zinc blende Al0.75Sc0.25N with Hf on 12.5% of the cation sites and compensating vacancies on 4.17% of the cation sites, stress-free, one quasi-random Al28Sc12Hf6N48 cell; HSE06 on r2SCAN+rVV10 geometries (remark: not checked against measurements); relative energy (wurtzite phase = 0) 160.9 meV per formula unit
planar-constrained hexagonal h-AlN with 8.33% of the cations replaced by Ga, fully relaxed Al<sub>44</sub>Ga<sub>4</sub>N<sub>48</sub> supercell, one special quasi-random structure; r²SCAN (remark: not checked against measurements); relative energy (wurtzite phase = 0) 264.3 meV per formula unit